First-principles data

According to r2SCAN, Pd5PtAl6 (No. 71) has a σ_abs/V for a small spherical nanoparticle in water at λ = 400–700 nm of 33 μm²/μm³ and a σ_abs/V for a small spherical nanoparticle in water at λ = 700–1350 nm of 1.2 μm²/μm³.
According to r2SCAN, Nb4NiBi2 (No. 140) has a σ_abs/V for a small spherical nanoparticle in water at λ = 400–700 nm of 11 μm²/μm³ and a σ_abs/V for a small spherical nanoparticle in water at λ = 700–1350 nm of 4.4 μm²/μm³.
At the r2SCAN level, MgAu3Al2 (No. 123) shows a σ_abs/V for a small spherical nanoparticle in water at λ = 400–700 nm of 8.0 μm²/μm³ and a σ_abs/V for a small spherical nanoparticle in water at λ = 700–1350 nm of 1.9 μm²/μm³.
At the r2SCAN level, VCuZnAl (No. 99) shows a σ_abs/V for a small spherical nanoparticle in water at λ = 400–700 nm of 12 μm²/μm³ and a σ_abs/V for a small spherical nanoparticle in water at λ = 700–1350 nm of 3.3 μm²/μm³.
At the r2SCAN level, Mn4Fe2Ga3 (P-3m1) shows a σ_abs/V for a small spherical nanoparticle in water at λ = 400–700 nm of 18 μm²/μm³ and a σ_abs/V for a small spherical nanoparticle in water at λ = 700–1350 nm of 7.1 μm²/μm³.
At the r2SCAN level, YPtAu2 (No. 139) shows a σ_abs/V for a small spherical nanoparticle in water at λ = 400–700 nm of 14 μm²/μm³ and a σ_abs/V for a small spherical nanoparticle in water at λ = 700–1350 nm of 7.0 μm²/μm³.
At the r2SCAN level, HfNbIr6 (No. 123) shows a σ_abs/V for a small spherical nanoparticle in water at λ = 400–700 nm of 6.7 μm²/μm³ and a σ_abs/V for a small spherical nanoparticle in water at λ = 700–1350 nm of 4.4 μm²/μm³.
According to r2SCAN, Sr3Ca2Au (Immm) has a σ_abs/V for a small spherical nanoparticle in water at λ = 400–700 nm of 77 μm²/μm³ and a σ_abs/V for a small spherical nanoparticle in water at λ = 700–1350 nm of 6.6 μm²/μm³.
According to r2SCAN, Hf3Ti7Ga3Sb3 (P-62m) has a σ_abs/V for a small spherical nanoparticle in water at λ = 400–700 nm of 17 μm²/μm³ and a σ_abs/V for a small spherical nanoparticle in water at λ = 700–1350 nm of 4.5 μm²/μm³.
At the r2SCAN level, CaAg8Ga4 (No. 139) shows a σ_abs/V for a small spherical nanoparticle in water at λ = 400–700 nm of 15 μm²/μm³ and a σ_abs/V for a small spherical nanoparticle in water at λ = 700–1350 nm of 3.5 μm²/μm³.
At the r2SCAN level, BaRh2Ga9 (No. 191) shows a σ_abs/V for a small spherical nanoparticle in water at λ = 400–700 nm of 11 μm²/μm³ and a σ_abs/V for a small spherical nanoparticle in water at λ = 700–1350 nm of 2.3 μm²/μm³.
According to r2SCAN, CaPd2Zn2 (No. 139) has a σ_abs/V for a small spherical nanoparticle in water at λ = 400–700 nm of 27 μm²/μm³ and a σ_abs/V for a small spherical nanoparticle in water at λ = 700–1350 nm of 3.8 μm²/μm³.
At the r2SCAN level, PdAgSn (No. 129) shows a σ_abs/V for a small spherical nanoparticle in water at λ = 400–700 nm of 21 μm²/μm³ and a σ_abs/V for a small spherical nanoparticle in water at λ = 700–1350 nm of 4.0 μm²/μm³.
According to r2SCAN, Pa3B2C4 (No. 71) has a σ_abs/V for a small spherical nanoparticle in water at λ = 400–700 nm of 12 μm²/μm³ and a σ_abs/V for a small spherical nanoparticle in water at λ = 700–1350 nm of 5.9 μm²/μm³.
According to r2SCAN, PtCuGa (No. 156) has a σ_abs/V for a small spherical nanoparticle in water at λ = 400–700 nm of 21 μm²/μm³ and a σ_abs/V for a small spherical nanoparticle in water at λ = 700–1350 nm of 4.9 μm²/μm³.
According to r2SCAN, La2Pt4GeP3 (No. 115) has a σ_abs/V for a small spherical nanoparticle in water at λ = 400–700 nm of 15 μm²/μm³ and a σ_abs/V for a small spherical nanoparticle in water at λ = 700–1350 nm of 8.0 μm²/μm³.
According to r2SCAN, Ti2TaRh3 (No. 123) has a σ_abs/V for a small spherical nanoparticle in water at λ = 400–700 nm of 11 μm²/μm³ and a σ_abs/V for a small spherical nanoparticle in water at λ = 700–1350 nm of 5.0 μm²/μm³.
According to r2SCAN, YNi3P2 (No. 12) has a σ_abs/V for a small spherical nanoparticle in water at λ = 400–700 nm of 18 μm²/μm³ and a σ_abs/V for a small spherical nanoparticle in water at λ = 700–1350 nm of 6.0 μm²/μm³.
At the r2SCAN level, NbNiRhCu (I-4m2) shows a σ_abs/V for a small spherical nanoparticle in water at λ = 400–700 nm of 9.2 μm²/μm³ and a σ_abs/V for a small spherical nanoparticle in water at λ = 700–1350 nm of 3.3 μm²/μm³.
At the r2SCAN level, HfPd5Sb (No. 123) shows a σ_abs/V for a small spherical nanoparticle in water at λ = 400–700 nm of 11 μm²/μm³ and a σ_abs/V for a small spherical nanoparticle in water at λ = 700–1350 nm of 3.6 μm²/μm³.
At the r2SCAN level, Mg4Pd5Ga (No. 123) shows a σ_abs/V for a small spherical nanoparticle in water at λ = 400–700 nm of 33 μm²/μm³ and a σ_abs/V for a small spherical nanoparticle in water at λ = 700–1350 nm of 3.3 μm²/μm³.
According to r2SCAN, Sr3In2Si2 (No. 71) has a σ_abs/V for a small spherical nanoparticle in water at λ = 400–700 nm of 12 μm²/μm³ and a σ_abs/V for a small spherical nanoparticle in water at λ = 700–1350 nm of 5.3 μm²/μm³.
According to r²SCAN+rVV10, Sc5AsTe5 (No. 12) has a σ_abs/V for a small spherical nanoparticle in water at λ = 400–700 nm of 11 μm²/μm³ and a σ_abs/V for a small spherical nanoparticle in water at λ = 700–1350 nm of 7.8 μm²/μm³.
At the r2SCAN level, Ca3MgGa (No. 63) shows a σ_abs/V for a small spherical nanoparticle in water at λ = 400–700 nm of 33 μm²/μm³ and a σ_abs/V for a small spherical nanoparticle in water at λ = 700–1350 nm of 5.5 μm²/μm³.